First-principles data

[EAM (force field)] NiCoMo2Ti4 [I4/mmm]: Debye temperature derived from elastic moduli = 396.6 K
[PBEsol] CrNb3 [C2/m]: Debye temperature derived from elastic moduli = 256.9 K
[PET-OMat-S (machine-learned potential)] Fe4Pt3Cu2 [C2/m]: Debye temperature derived from elastic moduli = 315.1 K
[PBEsol] BiCuBa [P-6m2]: Debye temperature derived from elastic moduli = 197.0 K